Simulation summary

compound  space group  theory  remark  energy of mixing from CsYZnSe3 and CsYMgSe3 in the Cmcm structure [meV/atom]
Cs2Y2MgZnSe6  Amm2  HSE  doubtful: it includes the strain energy of another functional's geometry  0.276